Calculated properties

| compound | space group | case | method | result |
|---|---|---|---|---|
| Cs$_2$Cu$_2$MgI$_3$Br$_3$ | P2$_1$/m | - | HSE06 | theoretical E$_g$ (direct) 3.18 eV; theoretical E$_g$^SOC 3.09 eV |
| MgTi$_3$O$_7$ | P$\bar{1}$ | ($\bar{1}$21) slab | r²SCAN | surface energy σ 0.96 J/m^2 |
| Dy$_2$NiSn$_6$ | Cmmm | (130) slab, NM calculation | r²SCAN | surface energy σ 0.86 J/m^2 |
| (NH4)8(BrO4)(IO4)7 | C2 | - | HSE06+D3 | cell volume per atom 11.1 Å³ per atom |